First-principles data

Formula  Symmetry  System  Functional  Remark  Electron affinity χ [eV]
Bi2Te2S  R3m  freestanding sheet, 2 layers thick  PBE+D3  doubtful  4.1